DFT results

- La2Na2O10Ti3 (space group I4/mmm, no. 139): r2SCAN density 4.94 g/cm³, energy above competing phases 3 meV/atom, cohesive energy 6.38 eV/atom
- cubic perovskite CsCaF3 (space group Pm-3m): r2SCAN0 computed band gap 10.57 eV
- Ho2O4Sr (space group Pnma, no. 62): HSE06 (remark: 4f levels left out) computed least direct gap 5.30 eV
- I6InLiRb2 (space group I4, no. 79): r2SCAN+rVV10 energy of formation -1.20 eV/atom